Computed values

ordered Mg0.5Cd0.5S (P3m1), same cell size and shape as MgCdSe2 by DFT-PBE → lowest optical-branch frequency at the BZ center (negative for an imaginary mode) 73.47 1/cm, mean electronic dielectric constant ε∞ 5.060, long-wavelength index of refraction (isotropic average) 2.249
MnOsPtGa (F-43m) by PET-OMat-S (machine-learned potential) (remark: not the ground state) → lowest optical-branch frequency at the BZ center (negative for an imaginary mode) 124.0 1/cm